BaLi2GeTeS3 (Cm, no. 8) was studied in HSE06, where its calculated VBM–CBM gap equals 2.38 eV.
cesium permanganate (Pnma, no. 62) was studied in HSE06, where its calculated minimum vertical gap between the valence and conduction bands equals 3.53 eV and its calculated band gap including spin-orbit coupling equals 3.51 eV.